HSE06 with spin-orbit coupling gives SnGe (space group R-3m) a smallest energy separation ΔE between E_F and a Weyl or Dirac crossing with the HSE06 hybrid functional of 0.04 eV, a Δk_W of the Weyl points nearest E_F (HSE06) of 0.00 Å⁻¹, a min. E_g on a sphere around the nearest Weyl/Dirac node (HSE06) of 0.082 eV and a log10 of the conduction electron concentration in cm⁻³ at 300 K (HSE06) of 17.5.